formula & functional & remark & kex per path, adatom ↔ surface atom (T = 25 °C) [s⁻¹] & kex per path, adatom ↔ surface atom (T = 100 °C) [s⁻¹] & kex per path, adatom ↔ surface atom (T = 250 °C) [s⁻¹] \\
\hline
single Mo adatom on the Cu(100) surface whose outermost layer is one-quarter In & transition-state theory on RPBE with r2SCAN+rVV10's prefactor & not checked against measurements; the adatom is metastable, as it's lower once it enters or rearranges the surface; the adatom is partly embedded, or the surface buckles under it; functionals disagree on its spin; the added element's arrangement is assumed; the prefactor is assumed, and may be tenfold off & 3.1e+09 & 1.2e+10 & 5.2e+10 \\